With MGGAC, we obtain for tetragonal MnNiZn₆ (I4/mmm, No. 139) (pressurized to 12 GPa) a density of states within about 0.4 eV of the Fermi energy of 0.304 states/eV per atom and a maximum local spin moment of 3.252 Bohr magnetons.
With hybrid DFT (HSE06), we obtain for tetragonal Ta₃Pb (I-42m, No. 121) a density of states within about 0.4 eV of the Fermi energy of 0.412 states/eV per atom.
With DFT-PBEsol, we obtain for tetragonal NbW₂Al (P4/mmm, No. 123) (P4/mmm site ordering, fraction of unlike pairs = 33%) a density of states within about 0.4 eV of the Fermi energy of 0.732 states/eV per atom and a total energy with respect to the I4/mmm-ordered phase of -66.33 meV atom⁻¹.
With TM, we obtain for NbW2Mo8 (C2/m) (-0.8% biaxial strain in the (010) plane) a density of states within about 0.4 eV of the Fermi energy of 0.537 states/eV per atom.
Calculations on orthorhombic Ag₂SbAsSe₄ (Imma, No. 74) with DFT (r2SCAN) yield a density of states within about 0.4 eV of the Fermi energy of 0.142 states/eV per atom.
With AM05, we obtain for cubic TiCrIrZn (F-43m, No. 216) (++−− spin pattern) a density of states within about 0.4 eV of the Fermi energy of 0.666 states/eV per atom, a maximum local spin moment of 2.443 Bohr magnetons and a magnetic energy difference ΔE vs. the FM-start calculation of 213.5 meV per Cr atom.
With hybrid DFT (HSE06), we obtain for trigonal Ga₂AlNSb₂ (P3m1, No. 156) a density of states within about 0.4 eV of the Fermi energy of 0.140 states/eV per atom.
With DFT (r2SCAN), we obtain for trigonal In₃N₂Sb (P31m, No. 157) (uniaxially strained by +2% along [0001]) a density of states within about 0.4 eV of the Fermi energy of 0.207 states/eV per atom, an energy relative to the unstrained structure of 3.355 meV atom⁻¹ and a uniaxial normal stress (compression negative) of 2.468 GPa.
Calculations on monoclinic TaTiSn₂Se₈ (C2/m, No. 12) with TPSS yield a density of states within about 0.4 eV of the Fermi energy of 0.396 states/eV per atom.
Calculations on BaMoWO6 (P312) with DFT (r2SCAN) yield a density of states within about 0.4 eV of the Fermi energy of 0.266 states/eV per atom, a spin polarisation near the Fermi level of 99.23 % and a maximum local spin moment of 1.572 Bohr magnetons.
With mBEEF, we obtain for δ-Ni₂Si ((100)-plane biaxial strain: -1.5%) a density of states within about 0.4 eV of the Fermi energy of 0.365 states/eV per atom.
Calculations on HfPdFeGa (I-4m2) (+1.2% shear strain between [001] and [110]) with DFT-PBEsol yield a density of states within about 0.4 eV of the Fermi energy of 0.586 states/eV per atom, a maximum local spin moment of 1.370 Bohr magnetons, an energy relative to the unstrained structure of 0.504 meV atom⁻¹ and a shear component of the stress tensor of 0.910 GPa.